Calculated properties

Crystal; Symmetry; Theory; CBM effective mass [m0]
lithium magnesium cadmium antimonide Li2MgCdSb2; P-4m2; LDA; 0.09